First-principles data

At the r²SCAN+rVV10 level, the reaction O-H* + BBr3 → O-BBr2* + HBr (first ligand exchange) on (-111) surface of monoclinic HfO2, hydroxylated with 2.3 terminal and 2.3 bridging OH per nm² (in-plane supercell area of 1.31 nm²) (remark: the saddle covers only a later part of the step) shows a transition-state shift in the cell's outward dipole with respect to the surface before the reaction step of -0.33 e Å. According to r²SCAN+rVV10, a neutral Al atom on Si's site in H-covered Si(001)-2×1, strained by −3.0% in its plane (2.22 nm² cell) has a change in the cell's outward dipole (with Al in the top atomic layer, from the slab with Al in the ninth atomic layer) of -0.18 e Å, a change in the cell's outward dipole (with Al in the second atomic layer, from the slab with Al in the ninth atomic layer) of -0.05 e Å, a change in the cell's outward dipole (with Al in the third atomic layer (between the dimer rows), from the slab with Al in the ninth atomic layer) of -0.14 e Å, a change in the cell's outward dipole (with Al in the third atomic layer (under a dimer row), from the slab with Al in the ninth atomic layer) of -0.22 e Å, a change in the cell's outward dipole (with Al in the fourth atomic layer (between the dimer rows), from the slab with Al in the ninth atomic layer) of -0.02 e Å and a change in the cell's outward dipole (with Al in the fourth atomic layer (under a dimer row), from the slab with Al in the ninth atomic layer) of -0.10 e Å. According to r²SCAN+rVV10, the reaction La-O-H* + SiCl4 → La-O-SiCl3* + HCl (next cycle's ligand exchange; following O-H* + LaCp3 → O-La(C5H5)2* + CpH and then O-La(C5H5)2* + H2O → O-La(C5H5)(OH)* + CpH and then O-La(C5H5)(OH)* + H2O → O-La(OH)2* + CpH; the grafted La is bonded to two O and two OH of the surface) on (101) face of α-cristobalite (SiO2) bearing 4.9 single silanols (≡Si–OH) per square nanometre (in-plane supercell area of 1.63 nm²) (remark: the starting surface has a lower form) has a change in slab dipole per cell along the outward normal from before to after the step, once any volatile product has left of -0.29 e Å. At the r²SCAN+rVV10 level, the reaction Al-N-H* + AlMe3 → Al-N-AlMe2* + CH4 (next cycle's ligand exchange; following N-H* + AlMe3 → N-AlMe2* + CH4 and then N-AlMe2* + NH3 → N-AlMe(NH2)* + CH4 and then N-AlMe(NH2)* + NH3 → N-Al(NH2)2* + CH4; the grafted Al is bonded to one N and two NH2 of the surface) on β-Si3N4(0001) with 6.0 NH2 and 6.0 NH per nm² (1.50 nm² cell) (remark: other bonds change too) shows a transition-state shift in the cell's outward dipole with respect to the surface before the reaction step of -0.38 e Å, a highest occupied level of the slab relative to the vacuum level after the reaction and removal of any gaseous product of -4.96 eV, a lowest unoccupied orbital energy of the slab on the vacuum scale after the step, once any gaseous product has left of -1.08 eV and a change in slab dipole per cell along the outward normal from before to after the step, once any volatile product has left of -0.44 e Å. According to r²SCAN+rVV10, the etch step (*Si)GeBr3 + HBr(g) → *SiH + GeBr4(g) (HBr breaking the last Ge-Si back bond) on Si(111):H (1 H per top Si) (simulation cell of 1.15 nm²) has a dipole moment change Δμz per cell (z pointing out of the surface, after minus before the step, any volatile product removed) of 0.38 e Å. At the r²SCAN+rVV10 level, the etch step Br2(g) → Br (held as an anion, near the surface but with no covalent bond to it) + Br (on a further Ge and a further Ge), with the surface's Ge-Ge parted (the first reaction of Br2 near the Ge-Ge back bond of (*Ge)2GeBr2; once the site has reacted with 1 HBr) on Ge(100)-(2×1):H with one H per dimer atom (simulation cell of 1.28 nm²) shows a difference in outward supercell dipole between the transition state and the starting surface (TS minus surface) of -0.52 e Å and a change in outward dipole moment per cell from the initial surface to the adsorbed products of -0.28 e Å. According to r²SCAN+rVV10, the reaction H2O(g) → OH* + H* (dissociative adsorption; OH goes to the Ga atom and H to the P atom) at two bonded surface atoms (bare Ga and bare P) on adsorbate-free GaP(110) (in-plane supercell area of 1.25 nm²) has a transition-state shift in the cell's outward dipole with respect to the surface before the reaction step of 0.11 e Å and a change in the cell's outward dipole with the products adsorbed, from the surface before the step of -0.13 e Å. At the r²SCAN+rVV10 level, the etch step (*C)3CH + NF2(g) → (*C)3C• + NHF2(g) (NF2• taking H) on diamond(111) with one H on each top C atom (simulation cell of 0.88 nm²) shows a difference in outward supercell dipole between the transition state and the starting surface (TS minus surface) of -0.39 e Å and a dipole moment change Δμz per cell (z pointing out of the surface, after minus before the step, any volatile product removed) of -0.06 e Å.